Calculated properties

1. C [Fd-3m], Cd on C's site, in its lowest form at each charge: HSE06 lowest diagonal component of the elastic dipole tensor in its principal axes, for charge state -1 and a Fermi level at the valence band edge (positive if it swells the crystal) 36.4 eV, intermediate principal component of the defect elastic dipole in charge state -1, Fermi energy at the valence-band maximum, positive for a defect that expands the host 49.3 eV, largest elastic dipole eigenvalue at charge -1, Fermi energy at the valence-band maximum (positive if the lattice expands) 49.3 eV
2. clean Si0.5Ge0.5(001)-2×1, band of the antisymmetric Si-Cl stretch of Cl bonded to Si (one mode per cell) at the reacting site after the step SiH2Cl2(g) → SiHCl2* + H* (at the two atoms of one dimer (bare Si and bare Si)), A_cell = 2.5 nm²: PBEsol (remark: the product may have lower forms) mean length of the bonds involved in the stretch 2.061 Å
3. formation of the WF3Cl⁺/Cl⁻ ion pair in electron collisions with free WF3Cl2 molecules: CCSD(T)//ωB97X-D3(BJ) (remark: not checked against measurements) minimum energy thermochemically required for the reaction at 0 K 8.39 eV
4. W-site Pt in free-standing 2H-WSe2 single layer: rev-vdW-DF2 (remark: a lower bound, as the guest's own compounds aren't counted; not checked against measurements) formation energy of the neutral defect under W-rich conditions, with μ_Pt referenced to fcc Pt 3.56 eV, formation energy of the neutral defect under Se-rich conditions, with μ_Pt referenced to fcc Pt 2.08 eV
5. vacuum-separated ZrO2 (112) slab containing 7 cation planes and constructed from the tetragonal structure (space group P42/nmc), hkl relative to a 3.6 Å × 3.6 Å × 5.2 Å cell, unpassivated: one-shot HSE06 on r2SCAN+rVV10 orbitals and geometries (remark: not checked against measurements) surface formation energy (mean of both faces) 1.5 J/m^2, energy above the bulk monoclinic (P21/c) polymorph 603.9 meV per cation, total energy of the corresponding bulk phase relative to the bulk m-phase (P21/c) 96.6 meV per cation
6. 4H-SiC, nitrogen–arsenic defect pair (N_C–As_Si), 4H polytype, charge +1, spin 1/2, on the hexagonal site of C and the quasi-cubic site of Si, about Cs symmetry, nucleus: C with 4 Si at 1.88 to 1.89 Å, 4.69 Å from the atom with the most spin: r2SCAN on HSE06 geometries ∫(ρ↑ − ρ↓) dV over the atom's Voronoi cell 0.017 electrons
7. pair of neutral Te and Pt atoms in vacuum, lowest state found, referenced to the free atoms: scalar-relativistic Hartree-Fock (remark: not checked against measurements) V(r = 0.4 Å) 8710.1 eV, V(r = 0.45 Å) 6069.0 eV, V(r = 0.5 Å) 4382.0 eV, V(r = 0.6 Å) 2454.8 eV, V(r = 0.7 Å) 1421.9 eV, V(r = 0.8 Å) 846.5 eV
8. the gas-phase dissociation Cu(thd) → Cu + thd, thd: 2,2,6,6-tetramethyl-3,5-heptanedionato: r2SCAN-D4//ωB97X-D3(BJ) (remark: not checked against measurements) BDE at 0 K 3.50 eV
9. S on the Al sublattice at the metastable structure of the Σ5 (310)[001] symmetric tilt boundary in θ-CuAl2, 0.91 nm² per solute atom: r2SCAN (remark: not checked against measurements) ΔW_sep per solute atom (Rice-Wang), as-cleaved solute site, negative for embrittlement 0.24 eV, ΔW_sep (solute at its as-cleaved surface site) 0.04 J/m^2, free surface segregation energy E_seg (bulk CuAl2 substitutional reference, solute not moved from its as-cleaved site, exothermic negative) -1.53 eV
10. clean (010) surface of orthorhombic NiSi (Pnma, b < a and b < c), H2 adsorbed, slab cell with a surface area of 1.13 nm²: optB88-vdW//r2SCAN+rVV10 (remark: not checked against measurements; the slab has a lower form) E_ads of the molecule (negative = bound) -0.10 eV
11. am-InGaZnO4, Ga atom (bonded to 4 O; to 5 O without the defect; 2.36 Å from the defect) at an O vacancy (charge 0; the missing O was bonded to 2 In, 1 Ga and 1 Zn; nearest metals In at 2.0 Å, In at 2.1 Å, Ga at 2.4 Å, Zn at 2.4 Å and In at 3.2 Å): r2SCAN (remark: not checked against measurements; a learned potential made the glass; with the core hole its sign may differ) Ga 1s XPS binding energy shift (initial-state approximation) referenced to the mean of all Ga sites in the defect-free film 0.30 eV, Ga 1s BE shift (initial state only, same atom, defective minus pristine) 0.24 eV
12. reaction of NH2OH, via its O atom, with the SiO2 cluster model Si(OSiH3)3-OH that breaks the Si–O bond in aqueous solution, 3 additional explicit H₂O, etchant at 1 mol L⁻¹, associative reaction path: r2SCAN-D4/SMD//B3LYP-D4 (remark: this method missed its lab check) largest free energy barrier at 25 °C measured from the reactants or any preceding minimum 74.8 kJ/mol, per-bond log10 TST rate (rate in s⁻¹) for 1 M etchant at T = 25 °C -0.3
13. monoclinic As2Se3 [P21/c, monoclinic], molybdenum at an interstitial site (Mo_i): HSE06 (remark: a lower state may be missing; a further charge may be stable; this method missed its lab check) highest stable charge state 3 e, lowest charge state that is stable -2 e
14. acidic Si–C hydrolysis (cluster: SiF3-CH3, model for: low-k SiCOH, etchant: aq. H3O⁺), 1 further explicit water, etchant at 1 mol/L, associative path: r2SCAN-D4/SMD//B3LYP-D4 (remark: this method missed its lab check; with so few waters the separated reactants lie too high, so the etchant seems too reactive) largest free energy barrier at 25 °C measured from the reactants or any preceding minimum 190.5 kJ/mol, per-bond log10 TST rate (rate in s⁻¹) for 1 M etchant at T = 25 °C -20.6
15. reaction HF* → F* + H* on Mo/Si-terminated tetragonal MoSi2(110): RPBE//rev-vdW-DF2 activation energy from the adsorbed reactant 0.46 eV, apparent activation energy relative to the gas-phase reactant 0.37 eV
16. hexagonal WC [P-6m2, hexagonal], cleavage on the (10-10) plane, WC-type, cleaved between atomic layers 1.68 Å apart to give C- and W-terminated surfaces: r2SCAN traction at a rigid opening displacement of 0.15 Å 39.4 GPa, traction at a rigid opening displacement of 0.3 Å 59.3 GPa, traction at a rigid opening displacement of 0.45 Å 66.8 GPa, traction at a rigid opening displacement of 0.52 Å 67.5 GPa, traction at a rigid opening displacement of 0.6 Å 66.7 GPa, traction at a rigid opening displacement of 0.8 Å 60.6 GPa
17. monoclinic HfO2 [P21/c], interstitial B, net spin 0 μB at charge -1 and 1 μB at charge -2: HSE06 (remark: one charge is never the lowest (negative U); from an extrapolated curve; such values missed their lab check) structural relaxation energy of the q = -2 state from the atomic positions of the q = -1 state 1.39 eV, Huang–Rhys factor on the q = -2 potential energy surface, starting from the q = -1 structure 37
18. first transition state in the aqueous cleavage of the Si-N bond of Si(OSiH3)(NH2)2-NHSiH3 (a cluster model of silicon oxynitride) by OH⁻, 3 further explicit waters, etchant at 1 mol/L, associative path; at this point: Si-O forms: ωB97M-V/SMD//B3LYP-D4 Wiberg index of the scissile Si–N bond to the leaving group 0.75, q_IAO(central Si) 1.78 e, leaving N atom charge (IAO) -1.19 e, WBI of the forming Si–O bond 0.11
19. OH-terminated amorphous TiO2 (4.1 OH nm⁻²), reaction MoCl5 → MoCl4* + Cl* at a full inhibitor layer of acetylacetone (enol) (bound by Hacac + OH* → C5H7O2* + H2O; 2.0 per nm²), 1.46 nm² supercell, gas pressure 10 Pa: transition-state theory on optB88-vdW//r2SCAN+rVV10 (remark: not checked against measurements; from a constrained structure, not a true saddle; one patch of a glass that a learned potential made; the top may be a constrained point on the way into the layer; with estimated vibrations) decadic logarithm of the rate coefficient in s⁻¹ for reaction out of the adsorbed state at 400 °C 11.8
20. the gas-phase dissociative ionization e⁻ + RuMeF2 → RuMeF + F⁺ + 2 e⁻: B2GP-PLYP-D3(BJ)//ωB97X-D3(BJ) (remark: not checked against measurements) minimum energy thermochemically required for the reaction at 0 K 22.05 eV
21. SiO2 on Si(001) under 1.5% biaxial tension, O atom (bonded to 2 Si at 1.60 Å with an angle of 149°; 5.2 Å into the amorphous SiO2 from the interface) in a stack: PBEsol ΔSCF on HSE06 geometries (remark: atoms' shifts narrowly missed their lab check; one small model of the interface) O 1s core-level shift with respect to the mean binding energy in the a-SiO2 interior -0.14 eV, initial-state (IS) term of the O 1s core-level shift (CLS) with the mean line inside the amorphous SiO2 taken as zero -0.20 eV, final-state term of ΔE_B(O 1s) relative to the mean line inside the a-SiO2 0.06 eV
22. Nb7B6C3 [Cmmm], r2SCAN structure, axes a < c < b: PBEsol + Boltzmann transport with a constant mean free path (remark: the same calculation in r2SCAN missed its lab check; so anisotropic that a polycrystal's value can lie far from the mean) ordinary low-field Hall coefficient R_H for B ∥ a at 295 K (negative for electrons) -4.79 ×10⁻¹⁰ m³/C, ordinary R_H at 295 K (H ∥ b, low-field limit, negative if electron-like) -5.21 ×10⁻¹⁰ m³/C, ordinary Hall resistivity per unit field ρ_H/B at 295 K for weak B along c (negative for electron-like conduction) -3.60 ×10⁻¹⁰ m³/C, orientationally averaged weak-field ordinary Hall coefficient at 295 K -4.54 ×10⁻¹⁰ m³/C
23. pair of neutral Si and Se atoms in vacuum, lowest state found, referenced to the free atoms: scalar-relativistic ωB97M-V (remark: not checked against measurements) V(r = 0.5 Å) 968.5 eV, V(r = 0.6 Å) 551.0 eV, V(r = 0.7 Å) 317.2 eV, V(r = 0.8 Å) 193.1 eV, V(r = 0.9 Å) 123.6 eV, V(r = 1 Å) 81.35 eV
24. the gas-phase ion-pair formation e⁻ + Mo(vinyl)F5 → MoF5⁻ + C2H3⁺ + e⁻: B2GP-PLYP-D3(BJ)//ωB97X-D3(BJ) (remark: not checked against measurements) minimum energy thermochemically required for the reaction at 0 K 6.81 eV
25. amorphous SiO2 surface with 4.1 OH groups per nm², band of the O-H stretch of hydrogen-bonded OH bonded to Si (the lower in wavenumber of 2 such; one mode per cell) at the reacting site after the step O-H* + O-Hf(C5H5)(NMe2)2* → (O)2Hf(C5H5)(NMe2)* + HNMe2 (earlier: HfCp(NMe2)3 binds at O-H and loses NMe2 as HNMe2), A_cell = 1.5 nm²: r2SCAN+rVV10 (remark: such values missed their lab check in r2SCAN+rVV10; one small patch, and a learned potential made the glass; the product may have lower forms) harmonic wavenumber 3171 1/cm, harmonic wavenumber after deuteration (H → D) 2316 1/cm
26. rupture of the silicon–carbon bond of the low-k organosilicate model compound Si(OH)3-CH3 by HF in an aqueous medium, 3 additional explicit H₂O, etchant at 1 mol L⁻¹, associative reaction path: LC-ωPBE-D3(BJ)/SMD//B3LYP-D4 (remark: this method missed its lab check) largest free energy barrier at 25 °C measured from the reactants or any preceding minimum 165.0 kJ/mol, per-bond log10 TST rate (rate in s⁻¹) for 1 M etchant at T = 25 °C -16.1
27. gas-phase ion-pair formation e⁻ + SiCpCl → SiCl⁺ + Cp⁻ + e⁻: r2SCAN-D4//ωB97X-D3(BJ) (remark: not checked against measurements) minimum energy thermochemically required for the reaction at 0 K 8.86 eV
28. zinc-blende GaAs [F-43m], P on Ga's site, charge +1, 1 unpaired electron, no free-carrier scattering, 1e20 defects/cm³: HSE06 (partly with r2SCAN force constants) + T-matrix and Boltzmann transport (remark: the same calculation in r2SCAN missed its lab check on dopants that give free carriers; the defect's scattering is probably a little low; leaves out scattering by the defect's spin or reorientation; from a small supercell, whose images affect the defect strongly) relative reduction in κ_ph (300 K) 62 %, additional thermal resistivity at 300 K 36 m K/kW
29. Hf on Mo's site beside a vacancy of Se in free-standing monolayer 2H-MoSe2: r2SCAN+rVV10 (remark: not checked against measurements) complex binding energy (isolated defects minus complex) for neutral pair from neutral constituents 0.23 eV
30. the reactant complex of the gas-phase ligand exchange IrF6 + Al(CH3)2Cl → IrClF5 + Al(CH3)2F, quartet: ωB97X-D3(BJ) molar entropy at 298 K and 1 bar referenced to the isolated reactants -128.0 J/(mol K), Hirshfeld charge of the first reactant fragment -0.40 e, net spin population on the first reactant fragment 2.01
31. polar orthorhombic (Pca21) Hf0.5Zr0.5O2 with Al on 6.25% of the cation sites, compensating vacancies on 1.56% of the O sites and uncompensated vacancies on 1.56% of the O sites, stress-free, one quasi-random Hf15Zr15Al2O62 cell, single domain, axis 1 the long one and 3 along the polarization as counted from fluorite: r2SCAN (remark: not checked against measurements) elastic tensor component C44 73 GPa, elastic tensor component C55 58 GPa, elastic tensor component C66 102 GPa
32. Si(100)-(2×1) surface with every surface dimer terminated by one H per atom, etch step (*Si)2(*SiH)Si(OH) + H2O(g) + NH3(g) → (*Si)2Si(OH)2 + *SiH2 + NH3(g) (H2O breaking the Si-Si dimer bond, with NH3 as the proton's relay), A = 1.18 nm² per surface cell: r2SCAN+rVV10 (remark: this method missed its lab check on barriers; a higher saddle may lie on the way; a lower path may exist; the saddle covers only part of the step) barrier height measured from the adsorbed state 0.84 eV, ΔE_TS (relative to the separated reactants) -0.12 eV, E_TS − E_products(ads) 1.59 eV